{"formula": "bare Mo(110) surface", "case": "band of the C-H stretch of CH3 bonded to C (the higher in wavenumber of 2 such; one mode per cell) at the reacting site before the step Et* + H* → C2H6 (earlier: C2H6 dissociates at a bond to H), simulation cell of 1.1 nm²", "xc": "r²SCAN+rVV10", "remark": "such values missed their lab check in r2SCAN+rVV10", "wave number (harmonic) [cm-1]": 3039, "band position with Morse anharmonic correction [cm-1]": 2908, "harmonic frequency of the deuterated isotopologue (D replacing H) [cm-1]": 2206}
{"formula": "(101)-oriented alpha-cristobalite SiO2 with 4.9 Q3 Si-OH surface sites per nm²", "case": "band of the Si-O stretch of OH bonded to Mg and Si (one mode per cell) at the reacting site after the step O-SiMe3* + MgCp2 → O-Mg(C5H5)* + Si(C5H5)Me3 (earlier: SiMe3(NMe2) binds at O-H and loses NMe2 as HNMe2), simulation cell of 1.6 nm²", "xc": "PBEsol", "remark": "such values missed their lab check in r2SCAN+rVV10; the product may have lower forms", "wave number (harmonic) [cm-1]": 835}
{"formula": "bare Ru(0001)", "case": "band of the wag of CH2 bonded to C and three Ru (one mode per cell) at the reacting site before the step ZnEt* → Zn* + Et* (earlier: ZnEt2 dissociates at its bond to Et), 1.0 nm² cell", "xc": "PBEsol", "remark": "such values missed their lab check in r2SCAN+rVV10", "wave number (harmonic) [cm-1]": 1433}
{"formula": "HfO2", "sg": "Pca21", "case": "interstitial O next to interstitial O, charge +2, at a 3-fold site of O, C1 symmetry, local vibrational mode: the highest of 3, mainly a stretch of O-O", "xc": "RPBE at r²SCAN's lattice", "remark": "its lab check passed, but had no case like this", "wave number within the harmonic approximation [cm-1]": 923}
{"formula": "Si(100)-(2×1) surface made up of H–Si–Si–NH2 dimers with all NH2 groups on one side of the row", "case": "band of the antisymmetric C-H stretch of CH3 bonded to C (6 modes per cell) at the reacting site after the step N-H* + Hf(NEtMe)4 → N-Hf(NEtMe)3* + HNEtMe, simulation cell of 1.2 nm²", "xc": "rev-vdW-DF2", "remark": "the product may have lower forms", "intensity-weighted mean harmonic frequency [cm-1]": 2998}
{"formula": "4H-SiC", "case": "interstitial oxygen atom adjacent to a boron substitutional on silicon (O_i–B_Si), 4H polytype, charge -1, Cs symmetry, local vibrational mode: the highest of 5, shared by the defect's O and B", "xc": "RPBE at r²SCAN's lattice", "wave number within the harmonic approximation [cm-1]": 1196}
{"formula": "hydroxylated α-Al2O3(0001), with 15.3 bridging OH per nm²", "case": "band of the symmetric C-H stretch of CH3 bonded to Si (3 modes per cell) at the reacting site before the step O-SiMe3* + TiCl4 → O-TiCl3* + SiMe3Cl (earlier: SiMe3(NMe2) binds at O-H and loses NMe2 as HNMe2), 1.4 nm² cell", "xc": "PBEsol", "remark": "such values missed their lab check in r2SCAN+rVV10", "intensity-weighted mean harmonic frequency [cm-1]": 2936}
{"formula": "wurtzite ZnO", "sg": "#186", "case": "sulfur substitutional on oxygen adjacent to a silver substitutional on zinc (S_O–Ag_Zn), charge 0, nearly C3v symmetry, local vibrational mode: the highest of 3, mainly a stretch of Ag-S, in a phonon gap", "xc": "RPBE at r²SCAN's lattice", "remark": "its lab check passed, but had no case like this", "wave number within the harmonic approximation [cm-1]": 332}
{"formula": "amorphous InGaZnO4 surface carrying 6.9 × 10¹⁴ OH/cm²", "case": "loss peak (mostly the symmetric C-H stretch of CH3 bonded to Al) in the infrared difference spectrum (after less before, reacting groups only, field normal to the surface, 20 cm-1 line width) of the step O-AlMe(OiPr)* + H2O → O-Al(OH)(OiPr)* + CH4 (earlier: AlMe2(OiPr) monomer binds at O-H and loses Me as CH4), simulation cell of 1.2 nm²", "xc": "r²SCAN+rVV10", "remark": "such values missed their lab check in r2SCAN+rVV10; one small patch, and a learned potential made the glass; the product may have lower forms", "wave number (harmonic) [cm-1]": 3002}
{"formula": "NH2/NH-terminated β-Si3N4(0001) (6.0 NH2 nm⁻², 6.0 NH nm⁻²)", "case": "band of the N-H stretch of hydrogen-bonded NH bonded to two B and Si (one mode per cell) at the reacting site after the step N-H* + B2H6 → N-B2H5* + H2, simulation cell of 1.5 nm²", "xc": "rev-vdW-DF2", "remark": "such values missed their lab check in r2SCAN+rVV10; the product may have lower forms", "wave number (harmonic) [cm-1]": 3034}
{"formula": "ZrSiO4", "sg": "I41/amd", "case": "P on Si's site next to interstitial H, charge -2, C1 symmetry, local vibrational mode: the highest of 2, mainly a stretch of P-H", "xc": "RPBE at r²SCAN's lattice", "remark": "the structure may be metastable in r2SCAN", "wave number within the harmonic approximation [cm-1]": 2447}
{"formula": "fully H-covered Ge(111) surface (one terminal H per first-layer Ge)", "case": "band of the antisymmetric Mo-O stretch of O bonded to Mo (one mode per cell) at the reacting site after the step Ge-H* + MoO2Cl2 → Ge-MoO2Cl* + HCl, simulation cell of 1.2 nm²", "xc": "r²SCAN+rVV10", "remark": "the product may have lower forms", "wave number (harmonic) [cm-1]": 973, "harmonic frequency of the deuterated isotopologue (D replacing H) [cm-1]": 973}
{"formula": "α-GaN", "case": "interstitial fluorine atom adjacent to an interstitial fluorine atom (F_i–F_i), charge -1, Cs symmetry, local vibrational mode: the highest of 4 found about its light atoms, in a phonon gap", "xc": "RPBE at r²SCAN's lattice", "remark": "its lab check passed, but had no case like this", "wave number within the harmonic approximation [cm-1]": 474}
{"formula": "bare Ir(111) surface", "case": "band of the C-C stretch of CH3 bonded to C (2 modes per cell) at the reacting site after the step ZnEt* → Zn* + Et* (earlier: ZnEt2 dissociates at its bond to Et), simulation cell of 1.0 nm²", "xc": "r²SCAN+rVV10", "remark": "such values missed their lab check in r2SCAN+rVV10; noisy force constants; the product may have lower forms", "intensity-weighted mean harmonic frequency [cm-1]": 1023}
{"formula": "wurtzite AlN", "sg": "#186", "case": "nitrogen antisite on the aluminum site (N_Al), charge +3, Cs symmetry, local vibrational mode: the 2nd highest of 2", "xc": "PBEsol at r²SCAN's lattice", "wave number within the harmonic approximation [cm-1]": 1032}
{"formula": "A-type La2O3", "case": "silicon substitutional on lanthanum adjacent to a fluorine substitutional on oxygen (Si_La–F_O), charge 0, at a 4-fold site of O, C1 but nearly Cs symmetry, local vibrational mode: the highest of 2", "xc": "HSE06 at r²SCAN's lattice", "remark": "its lab check passed, but had no case like this", "wave number within the harmonic approximation [cm-1]": 682}
{"formula": "MgO", "sg": "Fm-3m", "case": "F on O's site next to interstitial H, charge 0, C3v symmetry, local vibrational mode: the 2nd highest of 2", "xc": "r2SCAN", "wave number within the harmonic approximation [cm-1]": 1387, "harmonic vibrational frequency of the deuterated defect (H → D) [cm-1]": 1006}
{"formula": "zinc-blende GaAs", "case": "interstitial hydrogen atom adjacent to a zinc substitutional on gallium (H_i–Zn_Ga), charge 0, C3v symmetry, local vibrational mode: the 2nd highest of 2, a bend or wag of H across its bonds to As and Zn, 2-fold degenerate", "xc": "RPBE at r²SCAN's lattice", "harmonic frequency calculated in the 64-atom host supercell with one k-point [cm-1]": 360}
{"formula": "bare Co(0001) surface", "case": "band of the Mo-Cl stretch of Cl bonded to Mo (one mode per cell) at the reacting site after the step MoO2Cl2 → MoOCl2* + O*, simulation cell of 0.8 nm²", "xc": "PBEsol", "remark": "such values missed their lab check in r2SCAN+rVV10; the product may have lower forms", "wave number (harmonic) [cm-1]": 396}
{"formula": "tetragonal rutile SnO2", "case": "interstitial hydrogen atom adjacent to a zinc substitutional on tin (H_i–Zn_Sn), charge -1, C1 symmetry, local vibrational mode: the 2nd highest of 2, a bend or wag of H across its bond to O", "xc": "r2SCAN", "wave number within the harmonic approximation [cm-1]": 1117, "harmonic vibrational frequency of the deuterated defect (H → D) [cm-1]": 832, "harmonic LVM frequency with one ¹⁶O located 0.98 Å from the defect H replaced by ¹⁸O [cm-1]": 1114}
{"formula": "m-ZrO2", "case": "yttrium substitutional on zirconium adjacent to a nitrogen substitutional on oxygen (Y_Zr–N_O), charge +4, at a 3-fold site of O, C1 symmetry, local vibrational mode: the 2nd highest of 3, mainly a stretch of O-N", "xc": "PBEsol at r²SCAN's lattice", "remark": "its lab check passed, but had no case like this; the structure may be metastable in r2SCAN", "wave number within the harmonic approximation [cm-1]": 1199}
{"formula": "bare Rh(111) surface", "case": "band of the antisymmetric deformation of CH3 bonded to Al (mixed with the antisymmetric deformation of CH3 bonded to Al and Rh; 3 modes per cell) at the reacting site after the step AlMe3 → AlMe2* + Me*, simulation cell of 1.0 nm²", "xc": "PBEsol", "remark": "such values missed their lab check in r2SCAN+rVV10; the product may have lower forms", "intensity-weighted mean harmonic frequency [cm-1]": 1361}
{"formula": "hafnium zirconium oxide (HfZrO4)", "sg": "#7", "case": "tungsten substitutional on hafnium adjacent to a nitrogen substitutional on oxygen (W_Hf–N_O), polar orthorhombic phase, Hf and Zr in alternate (001) planes, charge 0, at a 3-fold site of O, C1 symmetry, local vibrational mode: the only one, mainly a stretch of W-N", "xc": "r2SCAN", "remark": "its lab check passed, but had no case like this", "wave number within the harmonic approximation [cm-1]": 967, "ν̃_harm (¹⁴N → ¹⁵N at the defect's N) [cm-1]": 939}
{"formula": "zinc-blende GaP", "case": "silicon substitutional on gallium adjacent to a silicon substitutional on gallium (Si_Ga–Si_Ga), charge 0, Cs symmetry, local vibrational mode: the 6th highest of 6, in a phonon gap", "xc": "r2SCAN", "remark": "its lab check passed, but had no case like this; the structure may be metastable in r2SCAN", "wave number within the harmonic approximation [cm-1]": 269, "harmonic vibrational frequency ω after ²⁸Si-to-³⁰Si isotopic substitution of the defect's two Si atoms [cm-1]": 268}